DFT results

gaseous Si(GeH3)F3 (name: trifluoro(germyl)silane) was studied in ωB97X-D3(BJ), where its silicon–germanium distance equals 2.352 angstrom, its distance between the central Si atom and a coordinating F atom equals 1.586 angstrom, its angle subtended at Si by two F atoms equals 107 deg and its F-Si-Ge bond angle equals 112 deg. adsorbed Ni(CO)4 on Ni/Si-terminated NiSi(111) was studied in rev-vdW-DF2 (remark: this method missed its lab check on binding energies; some starts fell apart, so it may be short-lived), where its harmonic ΔG_ads at 200 °C, 10 Pa equals 0.27 eV, its harmonic ΔG_ads at 300 °C, 10 Pa equals 0.56 eV and its harmonic ΔG_ads at 400 °C, 10 Pa equals 0.85 eV. a single O2 molecule in an interstitial position in amorphous 1:1 In-Zn oxide (site by a void, relaxed structure for q = 0: triplet O2, zero metal coordination on each O) was studied in HISS (remark: a learned potential made the glass; not checked against measurements, and a related check on crystals missed; one site in one model), where its defect correlation energy U_eff equals 2.47 eV. A Ga atom (neighbours O at 1.76, 1.85 and 1.90 Å; H at 1.56 Å; nearest metal Ga at 3.10 Å; 1.56 Å from the defect) at an O vacancy holding two H (charge +2; as one H on metal and a hydroxyl; the missing O was bonded to 4 Ga; nearest metals Ga at 1.8 Å, Ga at 2.1 Å, Ga at 2.2 Å, Ga at 2.4 Å and Ga at 3.3 Å) in Ga2O3 in the amorphous phase was studied in r²SCAN ΔSCF (remark: not checked against measurements; a learned potential made the glass; without the cell's charged background, about 0.2 eV higher per unit of positive charge), where its Ga 2p XPS binding energy shift vs. the mean over Ga atoms in the defect-free film equals -0.01 eV. Within r²SCAN+rVV10, the reaction HfCp2Cl2 → C10H9Cl2Hf* + H* (by C-H scission; HfCp2Cl2 = dichlorobis(cyclopentadienyl)hafnium) on clean (111) facet of Pt (1.07 nm² of surface per supercell) (remark: its electronic state is in doubt) is found to have a Bader charge of the reacting C atom at the transition state of -0.25 e and a Bader charge of the reacting H atom at the transition state of 0.12 e. Within optB88-vdW//rev-vdW-DF2, the reaction cyclo[CH(O)CHCHCHCH]* + O* → cyclo[CCH(O)CHCHCH]* + OH* on Rh(211) (remark: the same calculation in rev-vdW-DF2 missed its lab check) is found to have an activation barrier with respect to the separately adsorbed reactants of 1.50 eV. gaseous ZrCpH (name: (cyclopentadienyl)hydridozirconium) was studied in B2GP-PLYP-D3(BJ)//ωB97X-D3(BJ) (remark: not checked against measurements), where its ionisation energy (vertical) equals 6.16 eV, its first adiabatic ionization energy equals 5.99 eV and its EA_v equals 0.37 eV. Within PBEsol on HSE06 geometries, a defect pair of an O vacancy defect and Al on the Hf site in m-hafnium dioxide (charge +2, spin 1/2, on the O site with 3 Hf at a mean 2.08 Å, about C1 symmetry, nucleus: Hf with 7 O at 2.03 to 2.25 Å, 4.69 Å from the atom with the most spin) is found to have a net unpaired spin inside the atomic Voronoi polyhedron of 0.003 electrons. A defect pair of an interstitial Ni atom and substitutional S in Si (elemental silicon) (total spin moment of 1 μB in the +1 charge state and 0 μB in the 0 charge state, with a metastable structure in the +1 charge state) was studied in HSE06 + one-dimensional multiphonon theory (remark: it has rearranged away from the named sites; from an extrapolated curve; depends on where the coupling is taken; such values missed their lab check badly, and real capture can be far faster), where its direct multiphonon hole capture cross-section at 300 K, charge state 0 equals 5.5e-18 cm², its direct multiphonon hole capture cross-section at 150 K, charge state 0 equals 4.7e-19 cm², its direct multiphonon hole capture cross-section at 450 K, charge state 0 equals 2e-17 cm², its nonradiative hole capture coefficient at 300 K, direct multiphonon emission, for a centre initially in charge state 0 equals 8.5e-11 cm³/s and its apparent activation energy Eσ for hole capture at charge 0, from the cross-section near 300 K equals 0.09 eV. Within LC-ωPBE-D3(BJ)/SMD//B3LYP-D4, the aqueous cleavage of the Si-O bond of Si(OSiH3)2(SiH3)-OSiH3 (a cluster model of silicon's native oxide) by acid hydrolysis with H3O⁺ (3 additional explicit H₂O, etchant at 1 mol L⁻¹, associative reaction path) (remark: this method missed its lab check; the change with temperature is unreliable; probably too high, as the hydronium must stay beside the bond) is found to have a log10 of the reaction rate per bond in 1/s from the Eyring equation at 80 °C with 1 M etchant of -3.1 and a log10 of the reaction rate per bond in 1/s from the Eyring equation at 160 °C with 1 M etchant of -2.0. Within r²SCAN ΔSCF, a defect pair of an O vacancy defect and N on the O site in bixbyite indium sesquioxide (charge +1, atom: N with 4 In at 2.10 to 2.23 Å, part of the defect) (remark: such values missed their lab check) is found to have a N 1s core-level shift with respect to N_O in the -1 charge state of 1.35 eV, an initial-state contribution to the N 1s core-level shift relative to substitutional N on the O site in charge state -1 of 1.45 eV and a final-state relaxation contribution to the N 1s BE shift (reference: N on the O sublattice at charge -1) of -0.10 eV. CHCCCH* → CHCCC* + H* on Mo(110) was studied in optB88-vdW//rev-vdW-DF2 (remark: the same calculation in rev-vdW-DF2 missed its lab check), where its ETS − EIS, with the adsorbed reactant as initial state equals 0.95 eV and its energy of the activated complex relative to the reactant in the gas phase equals -4.53 eV. Within r2SCAN, an In atom (with a share of the trapped electrons; neighbours O at 2.17, 2.18, 2.18 and 2.24 Å; nearest metal Ga at 2.62 Å; 3.84 Å from the defect) at interstitial H (charge -1; as a hydroxyl; nearest metals Ga at 2.6 Å, Ga at 2.7 Å, Zn at 2.8 Å, In at 2.9 Å and In at 3.0 Å) in amorphous InGaZnO4 with a low mass density of 5.53 g cm⁻³ (remark: such values missed their lab check, which had only other elements; a learned potential made the glass; metals trap two of the electrons, and in HSE06 such forms are almost never as stable as charge +1; includes a lasting rearrangement of the glass; the sign means little, as η is near 1) is found to have a ¹¹⁵In NMR quadrupolar coupling parameter C_Q of 242 MHz and an electric-field-gradient (EFG) asymmetry η of 0.97. the aqueous reaction H2O + SiH3(OSiH3) → SiH3(OH) + SiH3(OH) (undissociated molecules at 1 mol/L in pure water, no explicit solvent) was studied in LC-ωPBE-D3(BJ)/SMD//B3LYP-D4 (remark: checked against only a few measurements), where its Gibbs free energy of reaction at 25 °C equals 7.9 kJ/mol. Within PBEsol, polar orthorhombic (Pca21) ZrO2 with Al on 6.25% of the cation sites and compensating vacancies on 1.56% of the O sites (epitaxial constraint: polar phase (001), biaxial strain +2%, orientation of lowest energy for this phase, 1 SQS, Zr30Al2O63) (remark: not checked against measurements; the polar phase is strongly distorted) is found to have a ΔE relative to the polar Pca2_1 film of -10.1 meV per formula unit. Within B2GP-PLYP-D3(BJ)//ωB97X-D3(BJ), gaseous RhCp(PF3) (name: (cyclopentadienyl)(trifluorophosphine)rhodium) (remark: not checked against measurements; a ground state's spin is unsure) is found to have an ionisation energy (vertical) of 7.18 eV, a first adiabatic ionization energy of 6.90 eV, an EA_v of 1.41 eV and an AEA of 1.82 eV. the aqueous cleavage of the Al-O bond of [Al(OH)3-OSi(OH)3]⁻ (a cluster model of a silicate of Al) by HF2⁻ (3 further explicit waters, etchant at 1 mol/L, a path on which the metal first binds the new group) was studied in ωB97M-V/C-PCM//B3LYP-D4 (remark: this method missed its lab check; continuum solvation is poor at so high a charge; the metal has fewer neighbors than in many solids, so may react far more easily than its film; the metal may hold too few waters; ωB97M-V's barriers on metals are below measured ones; forms with a further bridge, which can be much lower, were left out), where its maximum Gibbs energy rise from the reactants or any minimum to a later transition state at 25 °C equals 43.8 kJ/mol and its log10 of the reaction rate per bond in 1/s from the Eyring equation at 25 °C with 1 M etchant equals 5.1. the nickel–osmium neutral-atom pair in isolation (most stable electronic state found, E = 0 for the dissociated atoms) was studied in scalar-relativistic PBE0 (remark: not checked against measurements; lacks spin-orbit coupling, which matters here), where its interaction energy ΔE_int at 1 Å equals 140.7 eV, its interaction energy ΔE_int at 1.1 Å equals 83.89 eV, its interaction energy ΔE_int at 1.2 Å equals 50.03 eV, its interaction energy ΔE_int at 1.3 Å equals 29.67 eV, its interaction energy ΔE_int at 1.4 Å equals 17.34 eV and its interaction energy ΔE_int at 1.5 Å equals 9.858 eV. As on the N site in β-trisilicon tetranitride (6h position of the nitrogen sublattice, uncharged, arsenic off the lattice site after relaxation, 1×10^20 defects per cm³) was studied in r²SCAN + T-matrix and Boltzmann transport (remark: this method missed its lab check; this method makes the pure crystal's conductivity far too high), where its ⟨τph-def⁻¹⟩ at 2 THz equals 2.0 ns⁻¹, its ⟨τph-def⁻¹⟩ at 3 THz equals 130 ns⁻¹, its ⟨τph-def⁻¹⟩ at 4 THz equals 120 ns⁻¹, its ⟨τph-def⁻¹⟩ at 6 THz equals 150 ns⁻¹, its ⟨τph-def⁻¹⟩ at 8 THz equals 120 ns⁻¹ and its ⟨τph-def⁻¹⟩ at 12 THz equals 130 ns⁻¹. Within HSE06, interstitial Fe in α-quartz SiO2 (P3221) (charge +1, spin 3/2, about C2 symmetry, nucleus: Si with 4 O at 1.59 to 1.64 Å, 2.73 Å from the atom with the most spin) is found to have a net unpaired spin inside the atomic Voronoi polyhedron of -0.001 electrons, an integrated s spin density inside the atomic PAW sphere of -0.001 electrons and a d-orbital spin population in the atom's PAW sphere of -0.001 electrons. The reaction MoOCl4 → MoOCl3* + Cl* at a full inhibitor layer of butylphosphonic acid (bound by BuPO3H2 → PC4H10O3* + ½ H2; 5.4 per nm²) on clean (110) facet of W (1.48 nm² supercell, gas pressure 10 Pa) was studied in transition-state theory on rev-vdW-DF2//r²SCAN+rVV10 (remark: not checked against measurements; each molecule is taken to wait as the bound ion; from a constrained structure, not a true saddle; the adsorbed precursor is ionized, so this holds only at about one per cell; the inhibitors move aside, over an unknown barrier; the top may be a constrained point on the way into the layer; with estimated vibrations), where its Ea(from adsorbed state, 400 °C) in the Arrhenius rate law equals 1.56 eV, its log10 of the rate constant from the adsorbed state in s⁻¹ at 400 °C equals 0.5 and its lg(rf / s⁻¹) per site, reverse reaction excluded, T = 400 °C equals 0.4. Within r²SCAN+rVV10//rev-vdW-DF2, adsorbed CH3CHCH2 on Hf/N-terminated HfN(100) (remark: the same calculation in rev-vdW-DF2 missed its lab check; the program warned about an electronic state) is found to have an adsorbate binding energy (negative = attractive) of -1.41 eV and a formation energy relative to CH4(g) and H2(g) of 1.75 eV. Ni(111) with adsorbed CH3N(CH3)CH2CHN(CH3)CH3 was studied in rev-vdW-DF2, where its smallest bond length between N of the adsorbate and Ni of the surface equals 2.03 angstrom, its smallest bond length between C of the adsorbate and Ni of the surface equals 1.97 angstrom, its max. C-N bond length (adsorbate) equals 1.50 angstrom and its r(C–C) within the adsorbate equals 1.52 angstrom. Within ωB97M-V//ωB97X-D3(BJ), the gas-phase dissociation SiFCl2I → SiFClI + Cl (remark: not checked against measurements) is found to have a bond dissociation energy at 0 K of 4.73 eV.